Calculated properties

Calculations on hexagonal CaH<sub>2</sub> (P-62m) with r2SCAN yield an enthalpy of formation of -0.67 eV atom⁻¹. As measured, CaH2 (Pnma) has a formation enthalpy of -186.2 kJ/mol (298 K).
With r2SCAN, we obtain for orthorhombic TiCoH<sub>3</sub> (Cmcm) a weight fraction released as H<sub>2</sub> in the first step of 0.92 %.
Calculations on Mo4Fe4GeSi3 (Pm) with r2SCAN yield an average volume per atom of 13.3 Å³ per atom.
Calculations on monoclinic CoBi<sub>3</sub> (P2/c) (no spin) with r²SCAN+rVV10 yield an enthalpy of formation of 0.26 eV atom⁻¹.
With r²SCAN+U, we obtain for Ni2HfO5 (Pbam) a ferromagnetic stabilization energy relative to the lowest competing magnetic order of -2 meV per magnetic atom.
With r2SCAN, we obtain for monoclinic Hf<sub>3</sub>O<sub>5</sub> (P2<sub>1</sub>/c) an average volume per atom of 12.9 Å³ per atom.
With r²SCAN+U, we obtain for hexagonal SrFe<sub>5</sub>OsO<sub>11</sub> (P6<sub>3</sub>mc) a crystal density of 6.07 g/cc and an energy above the convex hull of competing phases of 19 meV/atom.
With r2SCAN, we obtain for tetragonal Ti<sub>5</sub>W<sub>3</sub>In<sub>2</sub> (P4/nmm) (remark: the magnetic order is undecided) a maximum local magnetic moment of 0.41 μB, a saturation magnetisation μ_0M_s of 0.00 T, a Fermi-level spin polarization magnitude of 0.00 % and a ferromagnetic stabilization energy relative to the lowest competing magnetic order of -1 meV per magnetic atom.